Calculated properties

1. V12Sn3Si (Pmmm, orthorhombic): r²SCAN elastic shear modulus 67 GPa, Young's modulus E 175 GPa
2. Ti2TaC3 (Pnma, orthorhombic): r²SCAN elastic shear modulus 221 GPa, Young's modulus E 529 GPa
3. ScNi (Pm-3m, cubic): r2SCAN+rVV10 elastic shear modulus 51 GPa, Young's modulus E 134 GPa
4. Zr5In3Si (P63/mcm, hexagonal): r2SCAN+rVV10 elastic shear modulus 69 GPa, Young's modulus E 170 GPa
5. V2Mn4Al3 (I4/mmm, tetragonal): r²SCAN elastic shear modulus 58 GPa, Young's modulus E 147 GPa
6. Sr3MoN4 (Pbca, orthorhombic): r²SCAN elastic shear modulus 32 GPa, Young's modulus E 83 GPa
7. HfTi4Se10 (P-3m1, trigonal): r2SCAN+rVV10 elastic shear modulus 25 GPa, Young's modulus E 61 GPa
8. Be8SnSi8Sb15 (C2, monoclinic): GGA-PBEsol elastic shear modulus 35 GPa, Young's modulus E 88 GPa
9. Bi2S (P-3m1, trigonal): r2SCAN+rVV10 elastic shear modulus 19 GPa, Young's modulus E 49 GPa
10. TmTaO4 (P2/c): r²SCAN elastic shear modulus 78 GPa, Young's modulus E 200 GPa
11. Sc3TaN4 (Cmmm, orthorhombic): r2SCAN+rVV10 elastic shear modulus 191 GPa, Young's modulus E 457 GPa
12. Mg3V2O8 (magnesium orthovanadate) (Cmce, orthorhombic): r²SCAN elastic shear modulus 71 GPa, Young's modulus E 177 GPa
13. Ti2GeSi3 (C2221, orthorhombic): DFT-LDA elastic shear modulus 119 GPa, Young's modulus E 283 GPa
14. Zr3GeO8 (I-42m, tetragonal): r²SCAN elastic shear modulus 64.1 GPa, Young's modulus E 175 GPa
15. LiAuGa (P63/mmc): r²SCAN elastic shear modulus 29 GPa, Young's modulus E 78 GPa
16. YCuS2 (P3m1): r²SCAN elastic shear modulus 37 GPa, Young's modulus E 97 GPa
17. Na2SiP2 (Ibam, orthorhombic): r²SCAN elastic shear modulus 15 GPa, Young's modulus E 39 GPa
18. LiNbO3 (lithium niobate) (Pnma, orthorhombic): r²SCAN elastic shear modulus 69 GPa, Young's modulus E 161 GPa; vs measured: LiNbO3 (R3c): shear modulus = 68 GPa, Young's modulus = 170 GPa
19. Sr8PbY3Cu8Nb4O32 (Immm, orthorhombic): r²SCAN elastic shear modulus 75 GPa, Young's modulus E 190 GPa
20. Fe2Co3Al (P-3m1): r²SCAN elastic shear modulus 123 GPa, Young's modulus E 307 GPa
21. BaZnBi2 (I4/mmm): GGA-PBEsol elastic shear modulus 21 GPa, Young's modulus E 53 GPa
22. Ti3Co5 (Cmmm, orthorhombic): r²SCAN elastic shear modulus 81 GPa, Young's modulus E 210 GPa
23. Sc6CN2 (C2/m, monoclinic): r²SCAN elastic shear modulus 61 GPa, Young's modulus E 152 GPa
24. cubic perovskite SrFeO3 (Pm-3m): r2SCAN+U elastic shear modulus 102 GPa, Young's modulus E 255 GPa